Simulation summary

## non-crystalline InGaZnO4 formed by cooling at 270 kelvin per picosecond, O atom (neighbours Zn at 1.91 Å (which has 3 O), Zn at 1.93 Å (4 O), Zn at 2.07 Å (4 O), In at 2.24 Å (5 O); 2.7 Å from the defect) at an O vacancy (charge +1; the missing O was bonded to 2 In, 1 Ga and 1 Zn; nearest metals Ga at 1.9 Å, Zn at 2.0 Å, In at 2.2 Å, In at 2.3 Å and Ga at 3.7 Å)
HSE06 on r2SCAN geometries results
remark: not checked against measurements; a learned potential made the glass; it may ionize in a larger cell; this form is never the stable one in HSE06
Fermi contact coupling A_iso of ¹⁷O: -75.9 MHz
¹⁷O hyperfine tensor eigenvalue closest to zero: -70.4 MHz
principal ¹⁷O hyperfine coupling constant of intermediate magnitude: -71.0 MHz
¹⁷O hyperfine tensor eigenvalue of greatest magnitude: -86.2 MHz